First-principles data

formula  symmetry  case  theory  remark  E_surf [J/m²]
ordered Hf₀.₈Zr₀.₂C  C2/m  (110)-oriented surface, 9.3 Å film  DFT (PBE)  doubtful: it includes the strain energy of another functional's geometry  3.7